Y₂Rh₃PtSi₄ (No. 99) by DFT-r2SCAN => crystal density 7.96 g/cc, energy above the convex hull of competing phases 28 meV/atom, cohesive energy 6.06 eV atom⁻¹, density of states at the Fermi energy 0.33 per eV per atom
Sm₃Tl₅ (No. 63) by DFT-r2SCAN => crystal density 11.05 g/cc, energy above the convex hull of competing phases -28 meV/atom, density of states at the Fermi energy 0.46 per eV per atom
HoAg2Si2 (I4/mmm) by DFT-r2SCAN => crystal density 7.99 g/cc, energy above the convex hull of competing phases -11 meV/atom, density of states at the Fermi energy 0.19 per eV per atom
Li8PaO6 (R-3) by r2SCAN+rVV10 => crystal density 4.34 g/cc, cohesive energy 4.81 eV atom⁻¹
TlZnBr4 (P-3) by r2SCAN+rVV10 => crystal density 5.43 g/cc, energy above the convex hull of competing phases 38 meV/atom, cohesive energy 2.49 eV atom⁻¹
KRuCl6 (F-43m) by r2SCAN+rVV10 => crystal density 2.64 g/cc, cohesive energy 3.06 eV atom⁻¹
Li₂SrSiS₄ (No. 121) by r2SCAN+rVV10 => crystal density 2.65 g/cc, energy above the convex hull of competing phases -31 meV/atom, cohesive energy 4.38 eV atom⁻¹ [lab value: density = 2.661 g/cm³ (tetragonal, X-ray density)]
TlAl₅Cr₂O₁₂ (No. 148) by r2SCAN+rVV10 => crystal density 5.12 g/cc, energy above the convex hull of competing phases 59 meV/atom, cohesive energy 5.94 eV atom⁻¹